Compound & Space group & System & Theory & Remark & Result \\
\hline
TaMoS$_{2}$Se$_{2}$ & Pm & 2D form, 2 layers thick & PBE+D3(BJ) & - & mean distance to the nearest neighbour 2.472 Å; height between the outermost atoms 9.461 Å; mean spacing of the layers 6.084 Å \\
ordered Ge$_{0.5}$Sn$_{0.5}$O$_{2}$ (010) & Cmmm & 13.1 Å slab & PBEsol & - & mean distance to the nearest neighbour 1.932 Å; distance between the film's outermost nuclei 12.46 Å; shortest distance between two atoms 1.849 Å \\
YScN2 & - & (100) film, about 8 Å thick ({110} on the underlying cubic axes), with Ga for the outermost Y & PBE & - & mean distance to the nearest neighbour 2.064 Å; height between the outermost atoms 6.641 Å; distance from a replaced site to the nearest atom of the rest of the film 1.859 Å \\
baddeleyite-type NbNO (010) & - & 5.0 Å slab & PBEsol & - & mean distance to the nearest neighbour 1.904 Å; distance between the film's outermost nuclei 3.945 Å; shortest distance between two atoms 1.851 Å \\
orthorhombic MgGeN2 & Pna21 & (100) surface, 5.6 Å film & PBE & - & mean distance to the nearest neighbour 1.838 Å; distance between the film's outermost nuclei 3.797 Å; shortest distance between two atoms 1.777 Å \\
chalcopyrite silver indium diselenide (110) & - & 10.7 Å slab & r2SCAN & - & mean distance to the nearest neighbour 2.576 Å; distance between the film's outermost nuclei 9.741 Å; shortest distance between two atoms 2.494 Å \\
RhPt (110) & P4/mmm & 11.6 Å slab & PBEsol & - & mean distance to the nearest neighbour 2.684 Å; distance between the film's outermost nuclei 9.524 Å; shortest distance between two atoms 2.664 Å \\
WSiC2 & R3m & (11-20) surface, 7.8 Å film & PBE & - & mean distance to the nearest neighbour 1.897 Å; distance between the film's outermost nuclei 6.529 Å; shortest distance between two atoms 1.807 Å \\
PdZn (11-20) & R-3m & 8.5 Å slab & LDA & - & mean distance to the nearest neighbour 2.518 Å; distance between the film's outermost nuclei 7.093 Å; shortest distance between two atoms 2.487 Å \\
iron (110) & Fm-3m & 3.6 Å slab & PBEsol & doubtful & mean distance to the nearest neighbour 2.243 Å; distance between the film's outermost nuclei 2.188 Å; shortest distance between two atoms 2.188 Å \\
1T-tin(IV) selenide & - & 2D form, 2 layers thick & PBE+D3(BJ) & - & mean distance to the nearest neighbour 2.730 Å; height between the outermost atoms 9.195 Å; mean spacing of the layers 6.000 Å \\
Cu2InAl3 & Fmm2 & (110) surface, 8.6 Å film & PBEsol & - & mean distance to the nearest neighbour 2.517 Å; distance between the film's outermost nuclei 7.221 Å; shortest distance between two atoms 2.436 Å \\
AlB2-type yttrium diboride (11-20) & P6/mmm & 11.5 Å slab & PBEsol & - & mean distance to the nearest neighbour 2.059 Å; distance between the film's outermost nuclei 10.06 Å; shortest distance between two atoms 1.634 Å \\
CoAuInBi (010) & Pmn2$_{1}$ & 21.3 Å slab & PBEsol & - & mean distance to the nearest neighbour 2.643 Å; distance between the film's outermost nuclei 21.02 Å; shortest distance between two atoms 2.594 Å \\
PtNiAl$_{3}$ (11-20) & P3m1 & 6.2 Å slab & r2SCAN & - & mean distance to the nearest neighbour 2.448 Å; distance between the film's outermost nuclei 4.184 Å; shortest distance between two atoms 2.376 Å \\
copper(II) oxide (101) & P4$_{2}$/mmc & 10.1 Å slab & PBEsol & - & mean distance to the nearest neighbour 1.873 Å; distance between the film's outermost nuclei 8.601 Å; shortest distance between two atoms 1.822 Å \\
bismuth oxyselenide (100) & I4/mmm & 7.7 Å slab & PBEsol & - & mean distance to the nearest neighbour 2.305 Å; distance between the film's outermost nuclei 6.033 Å; shortest distance between two atoms 2.086 Å \\
CsCl-type LiPb (110) & - & 22.7 Å slab & PBE & - & mean distance to the nearest neighbour 3.053 Å; distance between the film's outermost nuclei 20.18 Å; shortest distance between two atoms 3.006 Å \\
CoAu$_{3}$Cu$_{2}$Sn$_{6}$ (10-10) & P-3m1 & 3.6 Å slab & PBEsol & - & mean distance to the nearest neighbour 2.624 Å; distance between the film's outermost nuclei 2.389 Å; shortest distance between two atoms 2.525 Å \\
Au$_{3}$AgIn (11-20) & P3m1 & 9.2 Å slab & PBE & - & mean distance to the nearest neighbour 2.792 Å; distance between the film's outermost nuclei 6.960 Å; shortest distance between two atoms 2.750 Å \\
CuZnSe$_{2}$ (11-20) & R3m & 3.9 Å slab & PBEsol & - & mean distance to the nearest neighbour 2.306 Å; distance between the film's outermost nuclei 2.603 Å; shortest distance between two atoms 2.277 Å \\
2H-MoTe2 & P63/mmc & sheet, 1 layer & rev-vdW-DF2 & - & mean distance to the nearest neighbour 2.729 Å; height between the outermost atoms 3.629 Å; lattice constant a 3.530 Å \\
IrSn$_{2}$ (111) & Fm-3m & 14.7 Å slab & PBEsol & - & mean distance to the nearest neighbour 2.728 Å; distance between the film's outermost nuclei 12.76 Å; shortest distance between two atoms 2.697 Å \\
AuAg3 & - & (0001) film, about 7 Å thick, with Pt for the outermost Ag & PBE & - & mean distance to the nearest neighbour 2.868 Å; height between the outermost atoms 4.811 Å; distance from a replaced site to the nearest atom of the rest of the film 2.854 Å \\